First-principles data

vdW-DF-cx predicts that an ultrathin sheet of WVSe4 (biaxial in-plane strain ε = +1%) has a work function Φ of 5.51 eV. GGA-PBEsol gives a sheet of SnSiSSe3 (+2.4% biaxial strain in its plane) (remark: doubtful) a work function Φ of 5.73 eV.